DFT results

## CsCu$_{2}$I$_{3}$ (Cmcm)
r2SCAN+rVV10 results
Cu NQCC (absolute value): 8.09 MHz
highest ν$_{NQR}$(Cu): 4.38 MHz

## CsTiSnBr$_{6}$ (C2)
r2SCAN+U+rVV10 results
Ti NQCC (absolute value): 39.8 MHz
highest ν$_{NQR}$(Ti): 8.53 MHz
tin electric field gradient (V$_{zz}$): -4.19 ×10²¹ V/m²
EFG asymmetry parameter η at the Sn site: 0.96

## Ba2Mg2Pd (C2/c)
r²SCAN results
Mg NQCC (absolute value): 5.26 MHz
highest ν$_{NQR}$(Mg): 1.47 MHz
palladium electric field gradient (V$_{zz}$): -6.24 ×10²¹ V/m²
EFG asymmetry parameter η at the Pd site: 0.40
Pd NQCC (absolute value): 99.6 MHz
highest ν$_{NQR}$(Pd): 29.0 MHz

## Sr$_{3}$La$_{3}$MgTe$_{8}$ (R$\bar{3}$m)
r2SCAN+rVV10 results
La NQCC (absolute value): 15.6 MHz
highest ν$_{NQR}$(La): 3.09 MHz
magnesium electric field gradient (V$_{zz}$): -0.07 ×10²¹ V/m²
EFG asymmetry parameter η at the Mg site: 0.00
Mg NQCC (absolute value): 0.330 MHz
highest ν$_{NQR}$(Mg): 0.099 MHz

## Gd2MoO6 (I41/acd)
r²SCAN results
Mo NQCC (absolute value): 6.30 MHz
highest ν$_{NQR}$(Mo): 1.89 MHz

## Sr$_{2}$ZnMoN$_{4}$ (Pmmn)
r²SCAN results
Zn NQCC (absolute value): 9.09 MHz
highest ν$_{NQR}$(Zn): 2.53 MHz
molybdenum electric field gradient (V$_{zz}$): -10.3 ×10²¹ V/m²
EFG asymmetry parameter η at the Mo site: 0.15
Mo NQCC (absolute value): 5.49 MHz
highest ν$_{NQR}$(Mo): 1.64 MHz

## Hf4SnC2Sb (P-6m2)
r²SCAN results
Sb NQCC (absolute value): 209 MHz
highest ν$_{NQR}$(Sb): 62.7 MHz

## Cs$_{2}$VI$_{2}$Br$_{4}$ (I4/mmm)
r2SCAN+U+rVV10 results
V NQCC (absolute value): 9.89 MHz
highest ν$_{NQR}$(V): 2.11 MHz
iodine electric field gradient (V$_{zz}$): 40.9 ×10²¹ V/m²
EFG asymmetry parameter η at the I site: 0.24
I NQCC (absolute value): 681 MHz
highest ν$_{NQR}$(I): 202 MHz

## BaCu$_{2}$P$_{2}$S$_{6}$ (P$\bar{1}$)
r²SCAN results
Cu NQCC (absolute value): 14.9 MHz
highest ν$_{NQR}$(Cu): 7.88 MHz
phosphorus electric field gradient (V$_{zz}$): -1.14 ×10²¹ V/m²
EFG asymmetry parameter η at the P site: 0.94

## Ba2MgZn2 (C2/c)
r²SCAN results
Mg NQCC (absolute value): 2.17 MHz
highest ν$_{NQR}$(Mg): 0.593 MHz
zinc electric field gradient (V$_{zz}$): 2.81 ×10²¹ V/m²
EFG asymmetry parameter η at the Zn site: 0.45
Zn NQCC (absolute value): 8.29 MHz
highest ν$_{NQR}$(Zn): 2.40 MHz

## Sc$_{2}$TaCo$_{9}$ (R$\bar{3}$m)
r²SCAN results
Ta NQCC (absolute value): 1777 MHz
highest ν$_{NQR}$(Ta): 381 MHz

## TaV2Ga2 (C2/m)
r²SCAN results
V NQCC (absolute value): 1.83 MHz
highest ν$_{NQR}$(V): 0.384 MHz
gallium electric field gradient (V$_{zz}$): -7.36 ×10²¹ V/m²
EFG asymmetry parameter η at the Ga site: 0.72
Ga NQCC (absolute value): 30.4 MHz
highest ν$_{NQR}$(Ga): 16.5 MHz